polar orthorhombic (Pca21) HfO2 with Al on 12.5% of the cation sites and compensating vacancies on 3.12% of the O sites, zero stress, one Hf28Al4O62 special quasirandom structure (SQS); HSE06 on r2SCAN+rVV10 geometries (remark: not checked against measurements; a more distorted form of the stress-free polar phase is lower); computed band-gap energy (counting any defect levels): 5.51 eV
SiO2/Si(001) (model 4), Si dangling bond (backed by three Si, a centre of the Pb family) near the interface, 1.3 Å on the silicon side of interface no. 1; DFT-HSE06 (remark: one site in one model; one charge is only metastable; this method failed its lab check); ε(+1/0) − E_VBM, Si: -0.16 eV; distance of the (+1/0) trap level below EC of Si: 1.28 eV; thermodynamic charge-state transition energy (+1/0) measured from the valence band top of amorphous SiO2: 3.25 eV; conduction band minimum of amorphous SiO2 minus the (+1/0) charge transition level: 4.23 eV
β-Si3N4(0001) surface with 6.0 NH2/nm² and 6.0 NH/nm², reaction N-SiH3* + NH3 → N-SiH2(NH2)* + H2 (co-reactant's ligand exchange; following N-H* + SiH3(NiPr2) → N-SiH3* + HNiPr2; the grafted Si is bonded to one NH of the surface), cell cross-section 1.50 nm² parallel to the surface; transition-state theory on rev-vdW-DF2//r2SCAN+rVV10 (remark: r2SCAN+rVV10 missed its lab check on barriers); log10 of the rate in s⁻¹ per unoccupied site for gas-phase reactant at 1 Torr crossing the barrier at 100 °C: -15.6; log10 of the rate in s⁻¹ per unoccupied site for gas-phase reactant at 1 Torr crossing the barrier at 200 °C: -12.2; log10 of the rate in s⁻¹ per unoccupied site for gas-phase reactant at 1 Torr crossing the barrier at 300 °C: -10.0; log10 of the rate in s⁻¹ per unoccupied site for gas-phase reactant at 1 Torr crossing the barrier at 400 °C: -8.4; log10 k_ads→TS (k in s⁻¹) at 100 °C: -8.8; log10 k_ads→TS (k in s⁻¹) at 200 °C: -5.0
borophosphosilicate glass with three B and two P to 14 Si (modelled as Si28B6P4O75), reaction Si-O + NH3 → Si-NH2 + H-O of one molecule with one Si-O bond, at one 1.65 Å bond picked for a low product, with the attacked Si bonded to 4 O, and the leaving O to 1 P and 1 Si at an angle of 137° to the bond; rev-vdW-DF2 on r2SCAN+rVV10 geometries (remark: barely checked against measurements; the glass is a bond-switching model; probably about 0.2 eV too low, to judge by coupled cluster on molecules); saddle-point energy (isolated molecule + pristine glass taken as zero): 0.75 eV; barrier to reaction from the molecule's energetically most favourable state beside the bond: 0.92 eV
wurtzite Ga0.683Sc0.317N, 180° domain wall, (11-20) wall plane, inversion domain boundary of armchair type, one random atomic arrangement on 240 sites, no configurational averaging; r2SCAN+rVV10; monodomain lattice parameter a: 3.292 angstrom; c-axis length of the single-domain crystal: 5.196 angstrom
hafnium dioxide (Pca2_1, no. 29), F–F defect pair (F_O–F_O), most stable configuration of each charge state; DFT-HSE06 (remark: the pair may not be bound; not checked against measurements); thermodynamic transition level ε(+2/0) relative to the valence band maximum at a hydrostatic volumetric strain of -1.5%: 5.218 eV; thermodynamic transition level ε(+2/0) relative to the valence band maximum at a hydrostatic volumetric strain of +1.5%: 5.206 eV; ε(+2/0) − E_VBM at -2% biaxial (001) strain: 5.120 eV; Fermi level above EV at which the stable charge state changes between +2 and 0, at -1% strain under uniaxial stress along [100]: 5.183 eV; Fermi level above EV at which the stable charge state changes between +2 and 0, at +1% strain under uniaxial stress along [100]: 5.233 eV
silicon (Fd-3m, no. 227), Zr substituting for Si at an intrinsic stacking fault (ISF) on (111), q = 0; HSE06 on r2SCAN geometries (VASP) (remark: not checked against measurements; a lower structure may be missing); E_seg at the site nearest the fault plane, negative for binding: -0.510 eV; minimum segregation energy among sites near the fault, negative if attractive: -0.518 eV
the gas-phase reaction cyclo[C(CH3)CH2CH2CH2CH2CH] → cyclo[C(CH3)CHCH2CH2CHCH] + H2; r2SCAN+rVV10//PBE0-D3(BJ) (remark: not checked against measurements); ΔH_298K of reaction: 116.6 kJ mol⁻¹
non-crystalline SiO2 with 4.1 surface OH groups per square nanometer, reaction O-H* + Ru(PhEt)(Et-chd) → O-Ru(PhEt)(Et-chd·H)* (Ru(PhEt)(Et-chd) = (1-ethyl-1,4-cyclohexadiene)(ethylbenzene)ruthenium), cell footprint 1.45 nm²; HSE06-D3(BJ)//r2SCAN+rVV10 (remark: r2SCAN+rVV10 missed its lab check on barriers; a higher saddle may lie on the way; a lower path may exist; an approximate top, which may be no true saddle; one patch of a glass that a learned potential made; the slab has a lower form); energy of the transition state with respect to the separated reactants: -0.81 eV
β-Ga2O3 (C2/m), C on O's site next to interstitial H, charge 0, spin 1/2, on the O site with 3 Ga at a mean 1.91 Å, about Cs symmetry, nucleus: Ga with 5 O at 1.94 to 2.08 Å and 1 C at 2.09 Å, 2.09 Å from the atom with the most spin, mean of 2 alike; PBEsol on HSE06 geometries (remark: this charge is never the stable one); CQ(⁶⁹Ga): -10.3 MHz; Voronoi spin population of the atom: 0.050 electrons
bilayer of a-HfO2 on top of a-InGaZnO4, interstitial H (charge +1; 0.5 Å into the amorphous HfO2 from the interface; nearest its centre are H at 0.0 Å, O at 1.0 Å and O at 2.2 Å) in a stack; PBEsol on HSE06 geometries (remark: atoms' shifts narrowly missed their lab check; one small model of the interface); defect-induced initial-state O 1s core-level shift for one atom 2.9 Å from the defect center: 0.34 eV; defect-induced initial-state Zn 2p core-level shift for one atom 3.0 Å from the defect center: 0.28 eV; defect-induced initial-state O 1s core-level shift for one atom 3.0 Å from the defect center: 0.28 eV; defect-induced initial-state O 1s core-level shift for one atom 3.1 Å from the defect center: 0.31 eV; defect-induced initial-state Zn 2p core-level shift for one atom 3.1 Å from the defect center: 0.23 eV; initial-state O 1s core-level shift (CLS) in binding energy due to the defect for a single atom at 3.3 Å from its centre (lower in value of 2 inequivalent sites there): 0.10 eV
6-cation-layer rutile (P42/mnm) GeO2(101) slab in vacuum, εxx = εyy = +2%, clean slab; one-shot HSE06 on r2SCAN+rVV10 orbitals and geometries (remark: not checked against measurements; the k-mesh can miss a band edge); ionisation potential averaged over the two faces: 9.66 eV; electron affinity E_vac − EC (avg. of both sides): 5.79 eV; computed band-gap energy (counting any surface states): 3.88 eV